Computed values

at 0 K, the Pockels tensor gives KLiTiF6 in P21/c a maximum r_ij^S of 0.00 pm/V, a clamped (n³r)_max of 0.0 pm/V and a largest clamped electro-optic figure of merit n³r/ε with ε along the field of 0.00 pm/V.
at 0 K, r2SCAN predicts that trigonal LiScSeS in P3m1, no. 156 has a maximum r_ij^S of 2.48 pm/V, a n³r^S/ε in the optimum orientation (ε ∥ applied field) of 2.55 pm/V and a largest product of refractive index cubed and clamped Pockels coefficient of 33.0 pm/V.